Calculated properties

compound  symmetry  system  theory  remark  result
half-monolayer (2×1) phase of O in triply coordinated sites on Mo(110)  -  I atom (bonded to Hf) of intact adsorbed HfI4, at a coverage of 0.89/nm²  r2SCAN on r2SCAN+rVV10 geometries  -  ground-state partial charge on I from Bader analysis -0.56 e
a-Al2O3 functionalized with OH at 7.2 groups/nm²  -  I atom (bonded to Hf; one of 3 alike) of intact adsorbed HfI4, at a coverage of 0.90/nm²  r2SCAN on r2SCAN+rVV10 geometries  one small patch, and a learned potential made the glass; the surface is metastable, as it has a lower form; a bond of the surface opens  ground-state partial charge on I from Bader analysis -0.53 e; Bader atomic charge q(I) in the core-hole final state, hole charge counted 0.12 e; increase in the adsorbate's Bader electron population with the core hole (an overestimate of the charge transfer) 0.18; peak-to-peak variation of the initial-state iodine 3d5/2 shift among like atoms 0.46 eV
Ir(111), with a quarter layer of O in fcc hollows (2×2)  -  I atom (bonded to Hf) of intact adsorbed HfI4, coverage 0.98 per nm²  r2SCAN on r2SCAN+rVV10 geometries  partly dissociated, with a bond stretched by over 18%; at best metastable, as a reacted form is lower; a bond of the surface opens  ground-state partial charge on I from Bader analysis -0.56 e; Bader atomic charge q(I) in the core-hole final state, hole charge counted 0.03 e; increase in the adsorbate's Bader electron population with the core hole (an overestimate of the charge transfer) 0.81
bare Si(100) in the p(2×2) buckled-dimer reconstruction  -  I atom (bonded to Si of the surface) of reacted SiH2I2 (split into H2ISi (on Si) and I (on Si)), at a coverage of 0.85/nm²  r2SCAN on r2SCAN+rVV10 geometries  other products may be lower  ground-state partial charge on I from Bader analysis -0.54 e; Bader atomic charge q(I) in the core-hole final state, hole charge counted 0.07 e; increase in the adsorbate's Bader electron population with the core hole (an overestimate of the charge transfer) 0.31
ZnTe  F-43m  I on Te's site at the coherent twin boundary on (111), rotation twin, q = +1  r2SCAN  -  Bader charge of I at the site nearest the fault plane -0.48 e; distance between iodine and its closest atom, for I on the site nearest the fault plane 2.886 angstrom; Bader charge of I far from the fault -0.48 e; nearest-neighbor distance of I far from the fault 2.888 angstrom
clean RuAl(110) surface  -  I atom (bonded to H, and to 2 Ru of the surface) of intact adsorbed HI, at a coverage of 1.00/nm²  r2SCAN on r2SCAN+rVV10 geometries  at best metastable, as a reacted form is lower  ground-state partial charge on I from Bader analysis 0.15 e; Bader atomic charge q(I) in the core-hole final state, hole charge counted 0.21 e; increase in the adsorbate's Bader electron population with the core hole (an overestimate of the charge transfer) 0.90
bare Cu(111)  -  I atom (bonded to 3 Cu of the surface; one of 4 alike) of reacted GeI4 (split into GeI (on Cu) and 3 × I (on Cu)), coverage 1.14 per nm²  r2SCAN on r2SCAN+rVV10 geometries  other products may be lower  ground-state partial charge on I from Bader analysis -0.30 e; Bader atomic charge q(I) in the core-hole final state, hole charge counted 0.06 e; increase in the adsorbate's Bader electron population with the core hole (an overestimate of the charge transfer) 0.75; peak-to-peak variation of the initial-state iodine 3d5/2 shift among like atoms 0.27 eV
clean NiAl(110) surface  -  I atom (bonded to Ni and Al of the surface) of reacted SiI4 (split into Si (on Al and Ni) and 4 × I (on Al and Ni)), at a coverage of 1.08/nm²  r2SCAN on r2SCAN+rVV10 geometries  other products may be lower  ground-state partial charge on I from Bader analysis -0.49 e; Bader atomic charge q(I) in the core-hole final state, hole charge counted -0.04 e; increase in the adsorbate's Bader electron population with the core hole (an overestimate of the charge transfer) 0.70